1. trigonal TiMoS2Se2 [P3m1, #156], under uniaxial strain of -1.5% in the [1-100] direction, other dimensions fixed: PBE+D3(BJ) (remark: doubtful) electronic DOS in a window of about ±0.2 eV centered on the Fermi energy 0.221 states/eV per atom
2. monoclinic Sb2STe2 [Cm, #8]: SevenNet-0+D3(BJ) (machine-learned potential) volume 28.7 Å³ per atom
3. rhombohedral lithium niobate [R3c, #161]: DFT-PBEsol lattice parameter a 5.133 angstrom, unit cell dimension c 13.81 angstrom, crystallographic density Dx 4.673 g cm⁻³, mean NN distance 1.917 angstrom [expt.: a = 5.15 Å (trigonal, 298 K), density 4.64 g/cm³ (trigonal, X-ray density)]
4. tetragonal ordered Hf0.5Zr0.5Si0.5Ge0.5O4 [I-4m2, #119], +3% axial strain in the [110] direction: HSE06@PBE calculated minimum direct energy gap 6.592 eV